Computed values

Calculations on Co₃W in P6̄m2 with DFT (r2SCAN) yield a magnetic moment per atom of 0.00 Bohr magnetons per atom. With DFT (r2SCAN), we obtain for CaO₄Ru in Pbcn a magnetic moment per atom of 0.00 Bohr magnetons per atom.